DFT results

* TiW2Mn in P4/nmm, No. 129, (001) in-plane biaxial strain of +2.4%, no out-of-plane cell relaxation: GGA-PBEsol reflectivity at 589 nm 60.47 %, index of refraction at 589 nm 4.248, 589 nm extinction coefficient 3.930, index of refraction at 193 nm 0.911, 193 nm extinction coefficient 2.870